First-principles data

substitutional tungsten (W_Ga) near the interface in an amorphous Al2O3-on-InGa3Zn2O8 stack, both layers amorphous, within a-InGa3Zn2O8, 0.6 Å beyond interface 1, first shell of 4 O | TASK (remark: one site in one model; shallow levels aren't counted; includes a wider rearrangement of the stack; a lower state of another sort isn't counted) | stable charge state at the VBM of amorphous InGa3Zn2O8 3 e | defect charge state with the Fermi level at the conduction band edge of amorphous InGa3Zn2O8 1 e
V_O plus 2 N replacing 2 neighboring O, near the a-HfO2/a-InGa3Zn2O8 heterointerface, 0.7 Å deep in a-InGa3Zn2O8, measured from interface 1 | HSE06 (remark: one site in one model; shallow levels aren't counted; involves a charge at which two N have bonded as N2 or its anion; the defect moves or rebonds away from this site; a nearby site is lower; a lower state of another sort isn't counted; includes a wider rearrangement of the stack; a more oxidized form may be more stable) | stable charge state at the VBM of amorphous InGa3Zn2O8 6 e